Computed values

When zinc silicon nitride (P6̄m2) is calculated with r2SCAN+D3(BJ), the computed energy band gap is 0.00 eV.
When SnSeTe (P3m1) is calculated with LDA, the K0 is 63 GPa.
We ran PET-OMat-S (machine-learned potential) on LuFe2B2C (I4/mmm) (remark: without LO-TO splitting) and found that its highest optical phonon frequency at Γ is 1282 cm-1.
When an atomically thin sheet of Pb₅CdO₆ (uniaxial strain εyy = +1%, y in-plane and ⊥ shortest lattice vector) is calculated with PBEsol (remark: doubtful), the EA is 2.28 eV.
When Zr₂I₃Br₃ (Pm) (at 0.5 GPa) is calculated with PET-OMat-S+D3(BJ) (machine-learned potential), the mean atomic volume is 32.5 Å^3/atom.
When Cd5ZnS5Se (P3m1) (at 1.5 GPa) is calculated with PET-OMAD-S (machine-learned potential), the mean atomic volume is 23.8 Å^3/atom.
We ran PBE+D3 on Li₅PO (F4̄3m) and found that its electron effective mass m* is 0.16 m_e.
When gallium(III) phosphate (I4̄) is calculated with PBE, the mass density is 2.921 g/cc, the mean nearest-neighbour distance is 1.597 angstrom, the a is 4.999 angstrom, the lattice parameter c is 7.492 angstrom and the minimum Ga–neighbor distance d_min is 1.844 angstrom. Experiment gives GaPO4 (trigonal, P3121) a density of 3.567 g/cm³.
We ran PBE on AlGa₂ScO₆ (Cm) (at 2.5 GPa) and found that its a is 11.27 angstrom, its length of lattice vector b is 3.041 angstrom, its lattice parameter c is 6.419 angstrom, its mass density is 4.829 g/cc, its mean nearest-neighbour distance is 1.907 angstrom and its shortest Ga–X distance (X in the first shell) is 1.842 angstrom.
When HgMn₂S₃ (Imm2) (spin-restricted) is calculated with LDA, the DOS within ~0.4 eV of EF is 0.819 states/eV per atom.
When SnHfSi₂O₈ (Immm) is calculated with MACE-MPA-0 (machine-learned potential), the K0 is 226 GPa.
When ZrHf₃C₄ (Cmmm) (-1.5% uniaxial strain parallel to [100]) is calculated with PBEsol, the DOS within ~0.2 eV of EF is 0.142 states/eV per atom, the energy relative to the unstrained structure is 3.715 meV/atom and the uniaxial tensile stress (negative in compression) is -6.497 GPa.